DFT results

Compound	Space group	Method	Result
CsMnNpS3	P2_1/m, no. 11	r2SCAN+rVV10	shortest Mn–S distance 2.34 Å; shortest Np–S distance 2.76 Å; shortest Cs–S distance 3.51 Å
SrNiGeSi2	I4mm, no. 107	r²SCAN	zz component of the Sr electric-field-gradient tensor in its principal axis system 1.57 ×10²¹ V/m²; EFG asymmetry parameter η at the Sr site 0.00; magnitude of CQ(Sr) 11.5 MHz; highest nuclear quadrupole resonance frequency of strontium 1.92 MHz; zz component of the Ni electric-field-gradient tensor in its principal axis system -1.33 ×10²¹ V/m²; EFG asymmetry parameter η at the Ni site 0.00
K3Co2F7	C2, no. 5	r2SCAN+U	mean atomic volume 15 Å³/atom
C7H15NO4	P2_1, no. 4	HSE	calculated direct gap Eg^dir 7.22 eV; calculated band gap including spin-orbit coupling 7.22 eV
NbV2W3	C2/m, no. 12	r²SCAN	absorption cross section per particle volume (C_abs/V) for a small sphere immersed in water, 400 to 700 nm 11 μm²/μm³; absorption cross section per particle volume (C_abs/V) for a small sphere immersed in water, 700 to 1350 nm 4.4 μm²/μm³
Sc6Sn2B	Fm-3m	r²SCAN	unscreened intraband plasma energy 2.60 eV; lowest-energy plasmon 14.46 eV; solar absorptance at zero transmittance 53 %; light transmittance τv of a 10 nm layer 26 %; absorptive part ε2 of the interband dielectric function averaged from 800 to 2500 nm 16
Fr3BeCl5	I4/mcm, no. 140	r2SCAN+rVV10	shortest Be–Cl distance 2.04 Å; shortest Fr–Cl distance 3.44 Å
Hf3CuZn2	P4/mmm, no. 123	r²SCAN	E_coh (SOC) 4.33 eV atom⁻¹
La4AgAl3	P4/mmm, no. 123	r²SCAN	n(Al 3p) per atom summed over filled states 1.9; occupied Al 3p band centre relative to EF -1.38 eV
TiV4Cr	P2_1/m, no. 11	r²SCAN	bulk resistivity times mean free path along the axis where the product is largest 25.7 ×10⁻¹⁶ Ω m²; spin polarization of the current 0.0 %
La2NiAlO6	C2/m, no. 12	r2SCAN+U	mean local plus induced spin moment per Ni atom 1 μB
NiAu2AlO6	C2/c, no. 15	r2SCAN+U	shear modulus 71.8 GPa; elastic modulus 188 GPa; Poisson's ratio (μ) 0.31; ρ 8.68 g/cm³; bulk modulus (K) 151 GPa; universal elastic anisotropy index 2.4
C10H16Cl4Se	C2/c, no. 15	r2SCAN+rVV10	zz component of the Se electric-field-gradient tensor in its principal axis system 43.5 ×10²¹ V/m²; EFG asymmetry parameter η at the Se site 0.77
GdNiAl2	Cmcm, no. 63	r²SCAN	bulk resistivity times mean free path along the axis where the product is largest 22.3 ×10⁻¹⁶ Ω m²; spin polarization of the current -5 %
Sc2GaAl	Pmma, no. 51	r²SCAN	⟨q_Bader⟩(Sc) 1.32 e; ⟨q_Bader⟩(Ga) -1.44 e; ⟨q_Bader⟩(Al) -1.21 e
Ba5Te4Se	Immm	r2SCAN+rVV10	electron effective mass 0.42 m_0
YbIrSn	P-62m, no. 189	r²SCAN	zz component of the Sn electric-field-gradient tensor in its principal axis system -1.61 ×10²¹ V/m²; EFG asymmetry parameter η at the Sn site 0.60
Y3IrAgAuIn3	P-6, no. 174	r²SCAN	imaginary part of the interband dielectric function at 3 eV 16; imaginary part of the interband dielectric function at 5 eV 5.9
Ca2TeBr2	P-3m1, no. 164	r2SCAN+rVV10	energy spacing of the two uppermost valence bands 0.00 eV
orthorhombic strontium hydride	-	r²SCAN	electron effective mass along the b axis 0.50 m_0; a-axis electron effective mass 0.63 m_0; me* along c 0.93 m_0
Hf2CoNi	Fm-3m, no. 225	r²SCAN	magnitude of ms(Hf) with SOC 0.15 μB; magnitude of ms(Co) with SOC 1.39 μB; magnitude of ms(Ni) with SOC 0.32 μB; net spin moment with SOC 0.44 μB per formula unit
CaMgZn	P-62m, no. 189	r²SCAN	imaginary part of the interband dielectric function at 0.5 eV 62; imaginary part of the interband dielectric function at 0.75 eV 33; imaginary part of the interband dielectric function at 1 eV 20; imaginary part of the interband dielectric function at 1.25 eV 17; imaginary part of the interband dielectric function at 1.5 eV 18; imaginary part of the interband dielectric function at 2 eV 13
Ba3AuN	P21/m	r2SCAN+rVV10	bulk resistivity times mean free path along the axis where the product is largest 95.9 ×10⁻¹⁶ Ω m²
Cs2Tl2CaCl6	C2/m, no. 12	r2SCAN+rVV10	⟨q_Bader⟩(Cs) 0.86 e; ⟨q_Bader⟩(Tl) 0.73 e; ⟨q_Bader⟩(Ca) 1.60 e; ⟨q_Bader⟩(Cl) -0.79 e
Ag2Zn5Ga	I4mm, no. 107	r²SCAN	electronic DOS at the Fermi energy 0.22 per eV per atom
C6H6S6	P2_1/c, no. 14	r2SCAN+rVV10	electron effective mass 1.70 m_0
Sr5Si2N6	C2/m, no. 12	r²SCAN	hole eff. mass (b direction) 1.6 m_0; hole effective mass mh* at 28° to the [101] axis 1.8 m_0; hole effective mass mh* at 7° to the [10−1] axis 4.7 m_0
monoclinic lithium metaborate	-	r²SCAN	hole eff. mass (b direction) 2.2 m_0; hole mass 12° off the a-axis 2.8 m_0; hole eff. mass (12° from ab-plane normal) 19 m_0
Ba4SrInAl5	P-6m2, no. 187	r²SCAN	absorption cross section per particle volume (C_abs/V) for a small sphere immersed in water, 400 to 700 nm 18 μm²/μm³; absorption cross section per particle volume (C_abs/V) for a small sphere immersed in water, 700 to 1350 nm 7.0 μm²/μm³
B6O	Cmcm	r2SCAN shifted to the HSE06 gap	RI (long-wavelength limit) 2.37; optical dielectric constant 5.62; refractive index n (λ = 589 nm) 2.43; long-wavelength birefringence 0.087; birefringence value (Δn) at λ = 589 nm 0.103; Abbe number (νd) 32
La3Mg2Au3Al	Amm2, no. 38	r²SCAN	width of the photon-energy range with hyperbolic dispersion 0.00 eV; absorptive part ε2 of the interband dielectric function averaged from 800 to 2500 nm 38
La5MnOs3O16	P-1, no. 2	r2SCAN+U	shear modulus 61.8 GPa; elastic modulus 163 GPa; Poisson's ratio (μ) 0.32; ρ 8.05 g/cm³; bulk modulus (K) 149 GPa; universal elastic anisotropy index 0.24